formula & space group & functional & mean Bader atomic volume of lanthanum [Å3] & mean Bader atomic volume of titanium [Å3] & mean Bader atomic volume of silicon [Å3] \\
\hline
LaTiSi$_3$ & P6$_3$/mmc & DFT-r2SCAN & 20.7 & 11.2 & 21.6 \\